First-principles data

Task: estimate the N12 result for hexagonal Ga2InSb3 (#186).
Answer: G_H 25.42 GPa, Young's modulus (Voigt–Reuss–Hill average) 64.27 GPa, elastic constant C11 80.57 GPa, elastic constant C12 30.21 GPa, elastic constant C13 22.61 GPa and elastic constant C33 97.49 GPa

Task: estimate the PBEsol+D3(BJ) result for AgAl3As2Te2 (P-4m2).
Answer: G_H 23.32 GPa, Young's modulus (Voigt–Reuss–Hill average) 62.52 GPa, elastic constant C11 106.1 GPa, elastic constant C12 33.99 GPa and elastic constant C13 54.18 GPa

Q: What does MACE-MPA-0 (machine-learned potential) give for monoclinic La6As2SbP3 (#12)?
A: The G_H is 41.54 GPa, the Young's modulus (Voigt–Reuss–Hill average) is 102.1 GPa, the highest Γ-point phonon frequency of the simulation cell is 228.9 cm⁻¹, the Poisson's ratio (Hill) is 0.229, the longitudinal acoustic velocity (polycrystalline average) is 4.589 km s⁻¹ and the polycrystalline shear wave velocity is 2.721 km s⁻¹.

Q: What does PET-OMat-S (machine-learned potential) give for monoclinic CdCu2GeS3Te (#8)?
A: The G_H is 24.29 GPa, the Young's modulus (Voigt–Reuss–Hill average) is 64.24 GPa, the Poisson's ratio (Hill) is 0.322, the longitudinal acoustic velocity (polycrystalline average) is 4.310 km s⁻¹, the polycrystalline shear wave velocity is 2.208 km s⁻¹ and the θ_D from the mean sound velocity is 261.5 K.

Q: What does PET-OMat-S (machine-learned potential) give for tetragonal PtRh2ScB (#123)?
A: The G_H is 77.47 GPa, the Young's modulus (Voigt–Reuss–Hill average) is 205.2 GPa, the elastic constant C11 is 333.2 GPa, the elastic constant C12 is 127.5 GPa, the elastic constant C13 is 114.7 GPa and the elastic constant C33 is 377.4 GPa.

Q: What does MACE-MPA-0 (machine-learned potential) give for Ru5Pt3 (Amm2)?
A: The G_H is 145.5 GPa, the Young's modulus (Voigt–Reuss–Hill average) is 377.1 GPa, the Poisson's ratio (Hill) is 0.296, the longitudinal acoustic velocity (polycrystalline average) is 5.634 km s⁻¹, the polycrystalline shear wave velocity is 3.034 km s⁻¹ and the θ_D from the mean sound velocity is 415.2 K.

Q: What does PET-OMat-S (machine-learned potential) give for tetragonal Ir6WZr (#123)?
A: The G_H is 191.7 GPa, the Young's modulus (Voigt–Reuss–Hill average) is 473.0 GPa, the elastic constant C11 is 555.9 GPa, the elastic constant C12 is 114.7 GPa, the elastic constant C13 is 206.3 GPa and the elastic constant C33 is 499.1 GPa.

Task: estimate the SevenNet-l3i5 (machine-learned potential) result for tetragonal Ni7Ag (#123).
Answer: G_H 67.39 GPa, Young's modulus (Voigt–Reuss–Hill average) 180.1 GPa, elastic constant C11 301.6 GPa, elastic constant C12 97.07 GPa, elastic constant C13 158.7 GPa and elastic constant C33 218.6 GPa

Q: What does MACE-MPA-0 (machine-learned potential) give for trigonal Pd9Fe2Hf (#164) (remark: not the ground state)?
A: The G_H is 75.58 GPa, the Young's modulus (Voigt–Reuss–Hill average) is 197.6 GPa, the highest Γ-point phonon frequency of the simulation cell is 218.2 cm⁻¹, the mixing energy relative to FePd3 and HfPd3 in the Pm-3m structure is 8.278 meV atom⁻¹, the Poisson's ratio (Hill) is 0.307 and the longitudinal acoustic velocity (polycrystalline average) is 4.917 km s⁻¹.

Task: estimate the DFT (PBEsol) result for hexagonal AuCaAs (#186).
Answer: G_H 33.05 GPa, Young's modulus (Voigt–Reuss–Hill average) 84.58 GPa, elastic constant C11 160.7 GPa, elastic constant C12 89.08 GPa, elastic constant C13 28.64 GPa and elastic constant C33 61.30 GPa

Q: What does PET-OMAD-S (machine-learned potential) give for orthorhombic AlAsO4 (#65)?
A: The G_H is 139.6 GPa, the Young's modulus (Voigt–Reuss–Hill average) is 344.9 GPa, the Poisson's ratio (Hill) is 0.235, the longitudinal acoustic velocity (polycrystalline average) is 8.989 km s⁻¹, the polycrystalline shear wave velocity is 5.289 km s⁻¹ and the θ_D from the mean sound velocity is 832.9 K.

Task: estimate the PET-MAD-S 1.6+D3(BJ) (machine-learned potential) result for rhombohedral LaHBrI (#160).
Answer: G_H 13.62 GPa, Young's modulus (Voigt–Reuss–Hill average) 33.93 GPa, elastic constant C11 71.66 GPa, elastic constant C12 17.24 GPa, elastic constant C13 6.77 GPa and elastic constant C33 24.89 GPa

Q: What does HSE06 hybrid DFT give for tetragonal CdRu2Sc3 (#123)?
A: The G_H is 47.36 GPa, the Young's modulus (Voigt–Reuss–Hill average) is 122.5 GPa, the elastic constant C11 is 207.1 GPa, the elastic constant C12 is 71.49 GPa, the elastic constant C13 is 66.96 GPa and the elastic constant C33 is 108.5 GPa.

Q: What does rVV10 give for rhombohedral RuNa2I6 (#148)?
A: The G_H is 7.57 GPa, the Young's modulus (Voigt–Reuss–Hill average) is 20.02 GPa, the elastic constant C11 is 29.66 GPa, the elastic constant C12 is 14.45 GPa, the elastic constant C13 is 13.28 GPa and the elastic constant C33 is 27.90 GPa.

Task: estimate the PET-MAD-S 1.6 (machine-learned potential) result for monoclinic InPd2F8 (#12).
Answer: G_H 17.98 GPa, Young's modulus (Voigt–Reuss–Hill average) 48.20 GPa, Poisson's ratio (Hill) 0.340, longitudinal acoustic velocity (polycrystalline average) 3.738 km s⁻¹, polycrystalline shear wave velocity 1.840 km s⁻¹ and θ_D from the mean sound velocity 257.5 K

Task: estimate the PET-OMAD-S (machine-learned potential) result for orthorhombic CuScCaTe3 (#63).
Answer: G_H 16.06 GPa, Young's modulus (Voigt–Reuss–Hill average) 42.98 GPa, Poisson's ratio (Hill) 0.338, longitudinal acoustic velocity (polycrystalline average) 3.370 km s⁻¹, polycrystalline shear wave velocity 1.667 km s⁻¹ and θ_D from the mean sound velocity 189.4 K

Task: estimate the PET-MAD-S 1.6 (machine-learned potential) result for orthorhombic ordered Ba0.25Sr0.75S0.25Se0.75 (#47).
Answer: G_H 29.57 GPa, Young's modulus (Voigt–Reuss–Hill average) 72.69 GPa, highest Γ-point phonon frequency of the simulation cell 196.5 cm⁻¹, mixing energy relative to Ba4SSe3 and Sr4SSe3 in the Pmmm structure 15.07 meV atom⁻¹, Poisson's ratio (Hill) 0.229 and longitudinal acoustic velocity (polycrystalline average) 4.365 km s⁻¹

Task: estimate the PET-OMat-S+D3(BJ) (machine-learned potential) result for tetragonal ordered HgS0.8Te0.2 (#82).
Answer: G_H 13.46 GPa, Young's modulus (Voigt–Reuss–Hill average) 37.10 GPa, elastic constant C11 64.76 GPa, elastic constant C12 40.07 GPa, elastic constant C13 45.86 GPa and elastic constant C33 61.88 GPa

Q: What does PET-OMAD-S (machine-learned potential) give for hexagonal ZnSrOTe (#186)?
A: The G_H is 24.08 GPa, the Young's modulus (Voigt–Reuss–Hill average) is 62.33 GPa, the elastic constant C11 is 97.24 GPa, the elastic constant C12 is 43.23 GPa, the elastic constant C13 is 30.66 GPa and the elastic constant C33 is 64.76 GPa.

Q: What does DFT (PBEsol) give for ZrSn3O8 (Pmmm)?
A: The G_H is 89.03 GPa, the Young's modulus (Voigt–Reuss–Hill average) is 231.7 GPa, the Poisson's ratio (Hill) is 0.301, the longitudinal acoustic velocity (polycrystalline average) is 6.978 km s⁻¹ and the polycrystalline shear wave velocity is 3.720 km s⁻¹.

Q: What does r2SCAN meta-GGA give for tetragonal Sn4CdSe5 (#87)?
A: The G_H is 23.68 GPa, the Young's modulus (Voigt–Reuss–Hill average) is 61.08 GPa, the Poisson's ratio (Hill) is 0.290, the longitudinal acoustic velocity (polycrystalline average) is 3.614 km s⁻¹, the polycrystalline shear wave velocity is 1.966 km s⁻¹ and the θ_D from the mean sound velocity is 218.7 K.

Task: estimate the DFT (PBEsol) result for cubic ZrMgF6.
Answer: G_H 36.98 GPa, Young's modulus (Voigt–Reuss–Hill average) 95.67 GPa, elastic constant C11 190.2 GPa, elastic constant C12 20.75 GPa and elastic constant C44 19.61 GPa

Q: What does PET-OMat-S+D3(BJ) (machine-learned potential) give for Mg4BiAsN6 (Cm)?
A: The G_H is 60.39 GPa, the Young's modulus (Voigt–Reuss–Hill average) is 155.0 GPa, the Poisson's ratio (Hill) is 0.283, the longitudinal acoustic velocity (polycrystalline average) is 6.415 km s⁻¹, the polycrystalline shear wave velocity is 3.528 km s⁻¹ and the θ_D from the mean sound velocity is 494.5 K.

Q: What does PET-OMat-S (machine-learned potential) give for cubic Ga4WHf (#216)?
A: The G_H is 4.25 GPa, the Young's modulus (Voigt–Reuss–Hill average) is 12.59 GPa, the elastic constant C11 is 135.7 GPa, the elastic constant C12 is 111.2 GPa, the elastic constant C44 is 1.70 GPa and the Poisson's ratio (Hill) is 0.482.